First-principles data

compound & system & theory & remark & reaction energy from total electronic energies [eV] & reaction free energy ΔG(T = 200 °C, p_i = 1 bar for each gas) [eV] & reaction free energy ΔG(T = 300 °C, p_i = 1 bar for each gas) [eV] & reaction free energy ΔG(T = 400 °C, p_i = 1 bar for each gas) [eV] \\
\hline
reaction MoH2Cp2(g) + 4 H2(g) → Mo(s) + 5 C2H4(g) & - & r2SCAN+rVV10//rev-vdW-DF2 & this method missed its lab check, putting depositions too far uphill & -0.09 & -0.30 & -0.48 & -0.63 \\
reaction Ru(cymene)(chd)(g) + 5 H2(g) → Ru(s) + 8 C2H4(g) & chd: 1,3-cyclohexadiene, cymene: p-cymene & rev-vdW-DF2 & this method missed its lab check, putting depositions too far uphill & 2.96 & 0.70 & 0.15 & -0.38 \\